Crystal	Symmetry	Case	Theory	Remark	Principal ¹⁷⁷Hf hyperfine value (smallest in size) [MHz]	Principal ¹⁷⁷Hf hyperfine value (middle in size) [MHz]	Principal ¹⁷⁷Hf hyperfine value (largest in size) [MHz]
hafnium oxide	Pca2$_1$	La at the Hf position next to La at the Hf position (La$_{\mathrm{Hf}}$–La$_{\mathrm{Hf}}$), charge -1, spin 1/2, about C1 symmetry, nucleus: Hf with 7 O at 1.99 to 2.23 Å, 2.2 Å from the atom with the most spin	HSE06 hybrid DFT	this charge is never the stable one; the defect's images may have set the spin's place; the electron may be partly the host's own; the isotropic part lacks core polarization	-22.7	-23.9	-25.7